First-principles data

r2SCAN+rVV10//rev-vdW-DF2 run on reaction Ru(Me-amd)2* + H* → Ru(Me-amd)* + HMe-amd* on Al/Ru-terminated RuAl(110), HMe-amd: N,N'-dimethylacetamidine, Me-amd: N,N'-dimethylacetamidinate (remark: the same calculation in rev-vdW-DF2 missed its lab check; the saddle is only one stage's, and another may be higher; the barrier may be far too high, as the path may not begin at the reactant's lowest pose; DFT didn't follow the whole path; the slab's lower magnetic state isn't used) finished: activation energy relative to the separately adsorbed reactants = 2.52 eV
DFT-r2SCAN run on CuAu intermetallic [P4/mmm], (110) face, L10, slab 17.1 Å, cell 1×1, relaxed, d = 1.42 Å at the cut, Cu- and Au-terminated faces finished: vacuum work function (on the side cut with Cu outermost) = 4.18 eV, vacuum work function (on the side cut with Au outermost) = 5.06 eV
HSE06 + one-dimensional multiphonon theory run on beta-Si3N4 [P6_3/m], silicon on the nitrogen site complexed with an aluminum-for-silicon substitution (Si_N–Al_Si), N site with Si coordination number 3 and average bond distance 1.73 Å, supercell moment 0 μB for charge +2, 1 μB for charge +1 (remark: it has rearranged away from the named sites; one charge is never the lowest (negative U); such values missed their lab check badly, and real capture can be far faster) finished: direct non-radiative multiphonon capture cross-section for holes at 300 K, defect initially in charge state +1 = 4.4e-19 cm², direct non-radiative multiphonon capture cross-section for holes at 150 K, defect initially in charge state +1 = 3.3e-20 cm², direct non-radiative multiphonon capture cross-section for holes at 450 K, defect initially in charge state +1 = 1.4e-18 cm², hole capture coefficient Cp at 300 K by direct multiphonon capture, initial charge state +1 = 5.1e-12 cm³/s, Ea(σp) near 300 K, q = +1 before capture = 0.08 eV
DFT-HSE06 run on interstitial H in amorphous In-Mg-O with an In/Mg atomic ratio of 5/1, mean over 6 sites with 3 In around the hydroxyl's O (remark: a learned potential made the glass; not checked against measurements) finished: lowest single-step proton hopping barrier between O atoms, charge state +1 = 0.64 eV